Calculated properties

When cyclo[C(CHCH)CHCHCHCHCH]* + * → cyclo[C(CHCH)CCHCHCHCH]* + H* over Mo(321) is calculated with harmonic transition-state theory on optB88-vdW//rev-vdW-DF2 (remark: the same calculation in rev-vdW-DF2 missed its lab check on barriers), the log10 of the rate constant of the forward reaction in s⁻¹ at 200 °C is 4.6, the log10 of the rate constant of the forward reaction in s⁻¹ at 300 °C is 6.0, the log10 of the rate constant of the forward reaction in s⁻¹ at 400 °C is 7.0 and the log10 of the reverse reaction rate per site in s⁻¹ at unit coverages and 300 °C is 3.8.